First-principles data

- Sn$_{3}$In (No. 221), neutral indium-site vacancy (VIn), calculated in a cell of 32 atoms: DFT-PBE (remark: doubtful) DOS near E$_{F}$ (about ±0.4 eV) 0.571 states/eV per atom
- alpha-titanium (No. 194), substitutional magnesium (MgTi), x_Mg = 2.78%: DFT-PBE DOS near E$_{F}$ (about ±0.4 eV) 1.254 states/eV per atom
- NbSiC2 (P3m1), Y substituting for Nb (site 2 of 3), 1 in 9: DFT-PBEsol DOS near E$_{F}$ (about ±0.4 eV) 0.301 states/eV per atom
- 3R-tantalum carbosulfide (No. 166), phosphorus substitutional on sulfur (PS), 1 of 14 replaced: PBE+D3(BJ) DOS near E$_{F}$ (about ±0.4 eV) 0.246 states/eV per atom
- Mg$_{2}$AgCuSb$_{2}$ (No. 160), neutral antimony antisite on the silver site (SbAg), calculated in a cell of 24 atoms: PBE+D3 DOS near E$_{F}$ (about ±0.4 eV) 0.261 states/eV per atom
- MoCrAlC (No. 186), neutral aluminum antisite on the molybdenum site (AlMo), calculated in a cell of 32 atoms: DFT-PBEsol DOS near E$_{F}$ (about ±0.4 eV) 0.711 states/eV per atom, spin polarization P close to the Fermi level 6.95 %, total magnetic moment per cell 1.913 μB, largest on-site spin moment 0.484 μB
- Pd$_{2}$AuSn$_{2}$ (No. 156), aluminum substitutional on tin (AlSn) (6-fold site), 1 of 12 replaced: DFT-PBEsol (remark: doubtful) DOS near E$_{F}$ (about ±0.4 eV) 0.323 states/eV per atom
- rock-salt hafnium(III) nitride (No. 225), neutral nitrogen-site vacancy (VN), calculated in a cell of 32 atoms: DFT-PBE DOS near E$_{F}$ (about ±0.4 eV) 0.323 states/eV per atom
- CrB-type calcium monosilicide (No. 63): PBE+D3 (remark: doubtful: the average over energy may be far from the value at the Fermi level itself, and can even change the other way) DOS near E$_{F}$ (about ±0.4 eV) 0.405 states/eV per atom
- LaIn$_{3}$ (No. 221): DFT (LDA) DOS near E$_{F}$ (about ±0.4 eV) 0.471 states/eV per atom
- ordered Sn$_{0.5}$Ge$_{0.5}$Te (No. 31), bismuth substitutional on tin (BiSn), x_Bi = 25%: rev-vdW-DF2 DOS near E$_{F}$ (about ±0.4 eV) 0.208 states/eV per atom
- CsEuSi$_{4}$ (No. 47), indium substitutional on silicon (InSi) (8-fold site), 1 of 16 replaced: DFT-PBEsol DOS near E$_{F}$ (about ±0.4 eV) 1.400 states/eV per atom, spin polarization P close to the Fermi level 73.60 %, total magnetic moment per cell 27.37 μB, largest on-site spin moment 6.635 μB
- Ag$_{5}$Pb$_{2}$O$_{6}$ (No. 162), indium substitutional on lead (InPb), 1 of 4 replaced: DFT-r2SCAN DOS near E$_{F}$ (about ±0.4 eV) 0.060 states/eV per atom
- hcp iridium (No. 194): DFT-PBEsol DOS near E$_{F}$ (about ±0.4 eV) 1.146 states/eV per atom
- ordered Pt$_{5}$InAs$_{0.5}$P$_{0.5}$ (No. 47): r²SCAN+rVV10 DOS near E$_{F}$ (about ±0.4 eV) 0.201 states/eV per atom
- L12 YPt3 (Pm-3m), neutral Y vacancy, 32-atom cell: LAK DOS near E$_{F}$ (about ±0.4 eV) 0.685 states/eV per atom
- ordered Hf$_{0.5}$Ti$_{2.5}$WC$_{4}$ (No. 12), neutral titanium-site vacancy (VTi) (site 3 of 3), calculated in a cell of 32 atoms: DFT-r2SCAN DOS near E$_{F}$ (about ±0.4 eV) 0.286 states/eV per atom
- palladium diselenide (PdSe$_{2}$) (No. 205), rhodium substitutional on palladium (RhPd), 1 of 8 replaced: DFT-r2SCAN DOS near E$_{F}$ (about ±0.4 eV) 0.539 states/eV per atom
- GaAlPN (Pmm2), neutral Ga-on-Al antisite, 32-atom cell: DFT-PBEsol (remark: doubtful) DOS near E$_{F}$ (about ±0.4 eV) 0.056 states/eV per atom
- YTiGe (P4/nmm), neutral Y vacancy, 24-atom cell: DFT-PBEsol DOS near E$_{F}$ (about ±0.4 eV) 1.117 states/eV per atom
- CaIn$_{2}$Si$_{2}$ (No. 99), magnesium substitutional on indium (MgIn), x_Mg = 25%: DFT-r2SCAN (remark: doubtful) DOS near E$_{F}$ (about ±0.4 eV) 0.277 states/eV per atom
- ScHf2Nb (Pmm2), Na substituting for Hf (next to 6 Hf, 2 Nb and 4 Sc), 25% Na: DFT-PBE DOS near E$_{F}$ (about ±0.4 eV) 1.045 states/eV per atom
- Ti$_{2}$NbCN$_{2}$ (No. 71), phosphorus substitutional on nitrogen (PN), x_P = 25%: SCAN DOS near E$_{F}$ (about ±0.4 eV) 0.294 states/eV per atom
- Hf$_{2}$MnAs$_{2}$ (No. 8): DFT-PBEsol DOS near E$_{F}$ (about ±0.4 eV) 0.610 states/eV per atom, spin polarization P close to the Fermi level 1.70 %, largest on-site spin moment 2.352 μB, mixing energy relative to Mn$_{3}$As$_{2}$ and Hf$_{3}$As$_{2}$ in the C2/m structure -73.99 meV per atom
- ordered Zr$_{0.4}$Ti$_{0.6}$N (No. 166), oxygen substitutional on nitrogen (ON) (next to 6 Ti), x_O = 6.67%: r²SCAN+rVV10 DOS near E$_{F}$ (about ±0.4 eV) 0.380 states/eV per atom
- Nb2TiVSe8 (C2/m): DFT-PBEsol DOS near E$_{F}$ (about ±0.4 eV) 0.604 states/eV per atom, spin polarization P close to the Fermi level 25.36 %, largest on-site spin moment 1.264 μB
- HfTa$_{2}$Nb$_{2}$C$_{5}$ (No. 8): DFT-PBEsol DOS near E$_{F}$ (about ±0.4 eV) 0.313 states/eV per atom
- ordered Hf$_{0.875}$Zr$_{0.125}$N (No. 187): revPBE DOS near E$_{F}$ (about ±0.4 eV) 0.238 states/eV per atom
- AuTl2 (I4/mcm): RPBE+D3 DOS near E$_{F}$ (about ±0.4 eV) 0.425 states/eV per atom
- CoNi3Pd4 (R-3m), neutral Ni-on-Co antisite, 32-atom cell: DFT-PBEsol DOS near E$_{F}$ (about ±0.4 eV) 1.392 states/eV per atom, spin polarization P close to the Fermi level -65.91 %, total magnetic moment per cell 20.9 μB, largest on-site spin moment 2.071 μB
- CoNiSi$_{4}$ (No. 166), neutral silicon-site vacancy (VSi) (10-fold site), calculated in a cell of 24 atoms: DFT-PBEsol DOS near E$_{F}$ (about ±0.4 eV) 0.300 states/eV per atom
- ordered Ta$_{0.5}$Nb$_{0.5}$P (No. 8): DFT-PBE DOS near E$_{F}$ (about ±0.4 eV) 0.221 states/eV per atom